Simulation summary

harmonic transition-state theory on RPBE//rev-vdW-DF2 gives the dissociation of adsorbed N₂H₄ into NH₂NH* and H* on Ru(0001) bearing 1.3 2,4-dimethylpentadienyl per nm² (1.59 nm² cell, dmpd: 2,4-dimethylpentadienyl) (remark: any barrier to entering the layer is left out) a log10 of the reaction probability per collision from the gas (300 °C, if the layer doesn't block it) of -6.1. binary-encounter-Bethe (BEB) theory on G0W0 levels//ωB97X-D3(BJ) predicts that gaseous BMe2(NMe3) (name: dimethyl(trimethylamine)boron) (remark: not checked against measurements) has an electron-impact ionization rate coefficient (Maxwellian electrons, kT = 2 eV) of 2.4e-15 m³/s, an electron-impact ionization rate coefficient (Maxwellian electrons, kT = 3 eV) of 9.4e-15 m³/s, an electron-impact ionization rate coefficient (Maxwellian electrons, kT = 5 eV) of 3.9e-14 m³/s and an electron-impact ionization rate coefficient (Maxwellian electrons, kT = 10 eV) of 1.7e-13 m³/s. ωB97X-D3(BJ) predicts that the transition state of the gas-phase oxygen transfer Ir(hfac)(CO) + N2O → IrO(hfac)(CO) + N2 (singlet path; hfac: hexafluoroacetylacetonate) has a N-O distance (breaking bond) of 1.52 Å, a N-O Mayer bond order (breaking bond) of 0.70, a Ir-O distance (forming bond) of 1.91 Å and a Ir-O Mayer bond order (forming bond) of 0.91. HSE06 gives calcium at the gallium position in ordered Ga₀.₂₅Al₀.₇₅P (P4̄3m, No. 215) (ordered structure, atoms exchanged with the bulk elements) (remark: not converged with the cell's size; not checked against measurements) a formation energy with Fermi level at valence band top (charge 0) of 1.49 eV. RPBE gives Cl diffusion along the coincidence interface of Rh(111) with Al-terminated α-Al2O3(0001) (matched at 3:1 surface cells, rotated by 30°, Al2O3 strained by -2.2% and -2.2%) (remark: the same calculation in r2SCAN missed its lab check; an idealized interface; the cell's two interfaces act on each other across the thin layer) a migration barrier of the pair of substitutional Cl and a vacancy on Rh sites (along [-101]) of 2.01 eV and a migration barrier of the pair of substitutional Cl and a vacancy on Rh sites (along [1-21]) of 2.01 eV. harmonic transition-state theory on rev-vdW-DF2 predicts that the reaction cyclo[CCHCHCHCH]* → CHCHCHCHC* on Al/Cu-terminated θ-CuAl2(101) (remark: this method missed its lab check on barriers) has a log10 of the forward rate constant in s⁻¹ (200 °C) of -3.8, a log10 of the forward rate constant in s⁻¹ (300 °C) of -0.8, a log10 of the forward rate constant in s⁻¹ (400 °C) of 1.3 and a log10 of the backward rate constant in s⁻¹ (300 °C) of 4.5. optB88-vdW//rev-vdW-DF2 gives AlH₃F(a) → AlH₂F(a) + H(a) on RuAl(110)-Al/Ru (remark: the same calculation in rev-vdW-DF2 missed its lab check; the barrier may be too low, as DFT didn't follow the whole path) an activation barrier from the adsorbed reactant of 0.08 eV. HSE06 on r²SCAN geometries gives V_Ga at the Ga core of the 90° Shockley partial dislocation in Ga1 Sb1 (F4̄3m, No. 216) (Burgers vector 1/6⟨112⟩, line along ⟨110⟩, glide plane (111), core structure: glide set, with the double-period reconstruction, one defect per 17.3 Å of line) (remark: the same calculation in r2SCAN missed its lab check in Si; an electronic state is unsure) a binding energy to the dislocation (positive if they attract, charge 0) of 1.49 eV. r2SCAN predicts that an In atom (bonded to 5 O and 1 H; to 6 O without the defect; 2.11 Å from the defect) at an O vacancy holding one H (charge +1; as H on metal; the missing O was bonded to 3 In and 1 Zn; nearest metals In at 2.1 Å, In at 2.2 Å, In at 2.5 Å, Zn at 2.7 Å and In at 3.6 Å) in amorphous In-Zn oxide (In:Zn = 2:1) (remark: not checked against measurements; a learned potential made the glass; includes a lasting rearrangement of the glass; without the cell's charged background, about 0.2 eV higher per unit of positive charge; with the core hole its sign may differ) has an initial-state In 1s binding-energy shift (relative to its element's mean in the defect-free film) of -0.06 eV and an initial-state In 1s binding-energy shift (relative to the same atom without the defect) of 0.35 eV. r²SCAN-D4//ωB97X-D3(BJ) gives the gas-phase dissociative electron attachment e⁻ + MnCp(C2H4)(CO)2 → Mn(C2H4)(CO)2 + Cp⁻ (remark: not checked against measurements; the double hybrid and the other functionals disagree) a thermochemical threshold energy at 0 K of 2.06 eV. PBE0-D3(BJ)/SMD//B3LYP-D4 predicts that the aqueous cleavage of the Si-C bond of Si(OH)2F-CH3 (a cluster model of a low-k organosilicate) by two HF (3 further explicit waters, etchant at 1 mol/L, its parts already together, associative path) (remark: this method missed its lab check; B3LYP-D4 and ωB97M-V disagree, so the saddle may be misplaced) has a Gibbs energy barrier at 25 °C (largest rise from the reactants or any minimum reached first) of 144.5 kJ/mol and a log10 of the Eyring rate per bond in s⁻¹ (25 °C, 1 mol/L of preassociated etchant) of -12.5. r2SCAN gives a Zn atom (neighbours O at 1.92, 2.00 and 2.02 Å; H at 1.67 Å; nearest metal Zn at 2.86 Å; 1.67 Å from the defect) at interstitial H (charge -1; as H on metal; nearest metals Zn at 1.7 Å, In at 2.0 Å, Zn at 2.8 Å, In at 3.3 Å and Zn at 3.4 Å) in amorphous In-Ga-Zn oxide (In:Ga:Zn = 1:1:4) (remark: such values missed their lab check; a learned potential made the glass; usually not the lowest form at this charge) a quadrupole coupling C_Q of ⁶⁷Zn of 26.3 MHz and a field-gradient asymmetry η of 0.46.